With PBE, we obtain for BaCdFP (#129) a harmonic average of the effective mass of holes over crystal directions of 0.466 m_e.
With SCAN, we obtain for O4TaTi (#113) (biaxial ε∥ = -1.5%, (001) plane) a largest local spin magnetic moment μ_spin of 0.831 Bohr magnetons.